CrCo2PdN (space group P4/mmm) (uniaxially strained by +2.4% along [001]) was studied in r2SCAN, where its average DOS within approximately ±0.2 eV of the Fermi level equals 0.701 states/eV per atom, its DOS spin polarization near EF equals -4.87 % and its maximum spin magnetic moment on a single atom equals 2.976 Bohr magnetons.
C4H5F2NO2 (space group P21/c) (at 4.5 GPa) was studied in rVV10, where its computed direct band gap equals 5.415 eV.
SrCaPd2Cd4Si2 (space group C2) was studied in HSEsol, where its computed VBM–CBM gap equals 0.00 eV.
CaIn2Sb (space group P4/mmm) (1.5 GPa) was studied in HSE06, where its computed VBM–CBM gap equals 0.00 eV.
Within PET-MAD-S 1.6+D3(BJ) (machine-learned potential), perfluoronaphthalene (C10F8) is found to have a formation energy of -0.85 eV atom⁻¹.
Within r2SCAN, PdPb3 (space group Pmmn) is found to have an average DOS within approximately ±0.2 eV of the Fermi level of 0.425 states/eV per atom.
Within PBEsol, Ba2HfFeO6 (space group Fm-3m) is found to have a lattice parameter a of 7.958 Å, a density ρ of 7.974 g/cm³ and a mean nearest-neighbour (NN) spacing of 2.107 Å.
TaCd (space group Cmme) was studied in LDA, where its softest optical mode frequency at q = 0 (negative if unstable) equals 35.36 cm⁻¹.
Na2HgSnSSe3 (space group Cm) was studied in r2SCAN, where its mean atomic volume equals 27.4 Å^3/atom.
Within SOGGA, MgNa2SnS4 (space group P-42m) (on the lattice of MgAg2SnS4) is found to have a me* of 0.29 m₀.
Within MACE-MPA-0 (machine-learned potential), VPtAl (space group P6_3/mmc) (cell parameters taken from MnPtAl) is found to have a stiffness matrix element C44 of 17.26 GPa and a VRH Poisson's ratio of 0.378.
Within PBEsol+DMFT, MnCr2GeS6 (space group R3) (R3 ordered phase, 38% dissimilar pairs) is found to have a computed VBM–CBM gap of 0.26 eV.
RbLiIrCl6 (space group P312) was studied in MACE-MPA-0 (machine-learned potential), where its mean atomic volume equals 30.4 Å^3/atom.
Within PBEsol, HfTaSi (space group P-62m) is found to have an average DOS within approximately ±0.2 eV of the Fermi level of 0.907 states/eV per atom.
Within PBEsol, Mn5Fe3 (space group Cmmm) (remark: doubtful) is found to have an average DOS within approximately ±0.2 eV of the Fermi level of 1.504 states/eV per atom, a DOS spin polarization near EF of -24.51 %, a Hill shear modulus of 152.0 GPa, an E_VRH of 372.9 GPa, a VRH Poisson's ratio of 0.227 and a vL (polycrystal) of 6.987 km/s.
Within PET-MAD-S 1.6+D3(BJ) (machine-learned potential), Rb2Na2Ag2SbP (space group Pm) is found to have a mean atomic volume of 28.0 Å^3/atom.